First-principles data

Task: estimate the r2SCAN+rVV10 on rescaled rev-vdW-DF2 geometries result for an adsorbed layer of atomic fluorine on the Si/Ti-terminated TiSi(210) surface (axes b < c < a, 10.3 F atoms/nm²) (remark: the same calculation in rev-vdW-DF2 missed its lab check on pure metals; metastable, as a structure with a displaced host atom lies lower).
Answer: mean adsorption energy per F atom (F taken from gaseous HF minus ½ H2, negative if exothermic) -1.18 eV

Q: What does rev-vdW-DF2 give for a layer of atomic F on the Ni-terminated δ-Ni2Si(100) surface (axes b < a < c, 9.6 F atoms/nm²) (remark: this method missed its lab check on pure metals; the clean slab may be magnetic; the layer reconstructs the surface, and other reconstructions may be lower; metastable, as a structure with another adatom moved lies lower)?
A: The mean adsorption energy per F atom (F taken from gaseous HF minus ½ H2, negative if exothermic) is -0.65 eV.

Task: estimate the BEEF-vdW on rescaled rev-vdW-DF2 geometries result for an adsorbed layer of atomic fluorine on the Al/Co-terminated CoAl(110) surface (10.3 F atoms/nm²) (remark: the same calculation in rev-vdW-DF2 missed its lab check on pure metals; magnetic, but relaxed without spin; metastable, as a structure with another adatom moved lies lower).
Answer: mean adsorption energy per F atom (F taken from gaseous HF minus ½ H2, negative if exothermic) -0.98 eV

Task: estimate the rev-vdW-DF2 result for an atomic F adlayer on the Si-terminated NiSi2(111) surface (5.9 F atoms/nm²) (remark: this method missed its lab check on pure metals).
Answer: mean adsorption energy per F atom (F taken from gaseous HF minus ½ H2, negative if exothermic) -1.35 eV

Q: What does RPBE on rescaled rev-vdW-DF2 geometries give for an atomic F adlayer on the Si-terminated ZrSi2(021) surface (axes c < a < b, 9.8 F atoms/nm²) (remark: the same calculation in rev-vdW-DF2 missed its lab check on pure metals)?
A: The mean adsorption energy per F atom (F taken from gaseous HF minus ½ H2, negative if exothermic) is -1.01 eV.

Task: estimate the RPBE on rescaled rev-vdW-DF2 geometries result for a layer of atomic F on the Si/Ti-terminated C54-TiSi2(131) surface (axes a < b < c, 9.5 F atoms/nm²) (remark: the same calculation in rev-vdW-DF2 missed its lab check on pure metals; metastable, as a structure with a displaced host atom lies lower).
Answer: mean adsorption energy per F atom (F taken from gaseous HF minus ½ H2, negative if exothermic) -1.09 eV